First-principles data

[r²SCAN's bands fitted to HSE06's (with spin-orbit coupling)] rhombohedral Ta2Au3Cu3Te8 (space group R3m, No. 160), temperature: 600, bands: hse06, doping: 19: bandgap of the input band structure (HSE06 with spin-orbit coupling, negative if the bands overlap) = 1.61 eV
[r²SCAN's bands fitted to HSE06's (with spin-orbit coupling)] tetragonal Bi2Ni2ScLa (space group P-4m2, No. 115), temperature: 300, bands: hse06, doping: 20: bandgap of the input band structure (HSE06 with spin-orbit coupling, negative if the bands overlap) = 0.19 eV
[r²SCAN's bands fitted to HSE06's (with spin-orbit coupling)] cubic antiperovskite Sr3SiO (space group Pm-3m), temperature: 300, bands: hse06, doping: 20: bandgap of the input band structure (HSE06 with spin-orbit coupling, negative if the bands overlap) = 0.23 eV
[r²SCAN's bands fitted to HSE06's (with spin-orbit coupling)] Li3P (space group Fm-3m), temperature: 600, bands: hse06, doping: 21: bandgap of the input band structure (HSE06 with spin-orbit coupling, negative if the bands overlap) = 2.13 eV
[r²SCAN's bands fitted to HSE06's (with spin-orbit coupling)] trigonal ordered Mg2.5Zn0.5Sb2 (space group P3m1, No. 156), temperature: 300, bands: hse06, doping: 19: bandgap of the input band structure (HSE06 with spin-orbit coupling, negative if the bands overlap) = 0.20 eV
[r²SCAN's bands fitted to HSE06's (with spin-orbit coupling)] La2BiO2 (space group Cmcm), temperature: 300, bands: hse06, doping: 20: bandgap of the input band structure (HSE06 with spin-orbit coupling, negative if the bands overlap) = -0.01 eV
[r²SCAN's bands fitted to HSE06's (with spin-orbit coupling)] tetragonal ordered Hg0.5Cd0.5Te (space group I-42d, No. 122), temperature: 600, bands: hse06, doping: 19: bandgap of the input band structure (HSE06 with spin-orbit coupling, negative if the bands overlap) = 0.43 eV
[r²SCAN's bands fitted to HSE06's (with spin-orbit coupling)] tetragonal VCu3O4 (space group I-42m, No. 121), temperature: 600, bands: hse06, doping: 21: bandgap of the input band structure (HSE06 with spin-orbit coupling, negative if the bands overlap) = 1.79 eV
[r²SCAN's bands fitted to HSE06's (with spin-orbit coupling)] orthorhombic NbRbSe3 (space group P2_12_12_1, No. 19), temperature: 600, bands: hse06, doping: 19: bandgap of the input band structure (HSE06 with spin-orbit coupling, negative if the bands overlap) = 0.93 eV
[r²SCAN's bands fitted to HSE06's (with spin-orbit coupling)] orthorhombic Ag3PSe4 (space group Pmn2_1, No. 31), temperature: 600, bands: hse06, doping: 21: bandgap of the input band structure (HSE06 with spin-orbit coupling, negative if the bands overlap) = 1.41 eV
[r²SCAN's bands fitted to HSE06's (with spin-orbit coupling)] trigonal BiTe (space group P-3m1, No. 164): bandgap of the input band structure (HSE06 with spin-orbit coupling, negative if the bands overlap) = -0.05 eV
[r²SCAN's bands fitted to HSE06's (with spin-orbit coupling)] Zn2AuInSn2Te8 (space group P-4), temperature: 600, bands: hse06, doping: 19: bandgap of the input band structure (HSE06 with spin-orbit coupling, negative if the bands overlap) = 0.70 eV